With HSE06, we obtain for Sr2MgF6 (P-3m1) a magnetic moment of 0.00 μB/atom. Calculations on SmRhBi (Pnma, orthorhombic) with r2SCAN (remark: 4f moments left out) yield a magnetic moment of 0.00 μB/atom.